DD-PBE0 on HSE06 geometries run on monoclinic hafnium oxide (P21/c), B_i center, charge +2, spin 1/2, about C1 symmetry, nucleus: O with 1 B at 1.48 Å and 3 Hf at 2.20 to 2.26 Å, 1.48 Å from the atom with the most spin (remark: this charge is never the stable one) finished: ¹⁷O hyperfine coupling (Axx + Ayy + Azz)/3 = -16.2 MHz, A_dip(¹⁷O) (A∥ = A_iso + 2A_dip) = -6.06 MHz, e²qQ/h for ¹⁷O = -3.12 MHz, Voronoi spin population of the atom = 0.039 electrons